barium zinc niobate (P3̄m1), lithium-on-zinc substitution by r²SCAN with HSE06 band edges → no. of unpaired electrons for defect charge +2 1, no. of unpaired electrons for defect charge +1 0.00, no. of unpaired electrons for defect charge -1 0.00
epsilon-bismuth oxide, sulfur-on-oxygen substitution, crystallographic site 8e, x/a = 0.13, y/b = 0.06, z/c = 0.83 by r²SCAN with HSE06 band edges → no. of unpaired electrons for defect charge +3 1, no. of unpaired electrons for defect charge +2 0.00, no. of unpaired electrons for defect charge 0 0.00, no. of unpaired electrons for defect charge -2 0.00